formula; space group; case; functional; remark; result
gaseous Sn(SiH3)2; -; name: bis(silyl)tin; binary-encounter-Bethe (BEB) theory on Hartree-Fock orbitals with an ωB97M-V threshold; not checked against measurements; "k_ion (Maxwellian electrons, kBT = 2 eV) 1.1e-15 m³/s; k_ion (Maxwellian electrons, kBT = 3 eV) 6.3e-15 m³/s; k_ion (Maxwellian electrons, kBT = 5 eV) 3.1e-14 m³/s; k_ion (Maxwellian electrons, kBT = 10 eV) 1.3e-13 m³/s"
aqueous-phase hydrolysis of the Ti-O linkage by water in the Ti(OH)₃-OTi(OH)₃ cluster representing TiO₂; -; 3 further explicit waters, in pure water, hydrolysis; ωB97M-V/SMD//B3LYP-D4; "this method missed its lab check; the change with temperature is unreliable; the metal has fewer neighbors than in many solids, so may react far more easily than its film; the metal may hold too few waters; ωB97M-V's barriers on metals are below measured ones; forms with a further bridge, which can be much lower, were left out"; "ΔG‡ at 80 °C (maximum rise in G from the reactants or any prior minimum) 56.9 kJ mol⁻¹; per-bond log10 TST rate (rate in s⁻¹) in water alone at T = 80 °C 4.4; ΔG‡ at 160 °C (maximum rise in G from the reactants or any prior minimum) 72.4 kJ mol⁻¹; per-bond log10 TST rate (rate in s⁻¹) in water alone at T = 160 °C 4.2"
OH-terminated amorphous SiO₂ (4.1 OH nm⁻²); -; etch step (*O)3SiF + H2(g) → (*O)2SiHF + *OH (H2 breaking the Si-O back bond), at the Si that starts bonded to F at 1.58, O at 1.60, O at 1.61 and O at 1.63 Å, whose 1.63 Å bond breaks, 1.45 nm² cell; HSE06-D3(BJ)//r2SCAN+rVV10 with a ωB97M-V cluster correction; "not checked against measurements; one patch of a glass that a learned potential made; one site of one small amorphous model; the reference surface relaxed to a lower form; the surface is metastable, as it has a lower form"; "energy of adsorption before reaction (negative = favourable) -0.07 eV; energy of the product state with respect to the non-interacting reactants 0.12 eV"
CaSi; #63; Ca_Si-V_Si pair; PBEsol; not checked against measurements; binding energy for Si vacancy and Ca on Si's site (energy released on pairing) 1.18 eV